Calculated properties

r2SCAN+rVV10 predicts that the etch step SOCl2(g) → Cl (on 1 Zn) + SOCl (on 1 S) (SOCl2 breaking its S-Cl bond) on bare zinc-blende ZnS(110) (1.22 nm² cell) (remark: not checked against measurements; the saddle may be that of another motion) has a forward activation barrier starting from the adsorbed reactant of 0.31 eV, an E<sub>TS</sub> − E<sub>separated</sub> reactants of -0.43 eV, an E<sub>a</sub>,rev of 0.09 eV and a max_(i<j) (E<sub>j</sub> − E<sub>i</sub>) along the reaction path of 0.31 eV.